Calculated properties

| compound | space group | theory | theoretical band gap [eV] |
|---|---|---|---|
| BaMg(PO<sub>4</sub>)F | No. 14 | HSE06 | 6.81 |